DFT results

According to HSE, BaCaScTiO6 in F-43m has an atomic volume of 13 Å3/atom. According to HSE, Pb₅Se₄Te in #156 has a calculated electronic band gap of 1.2 eV.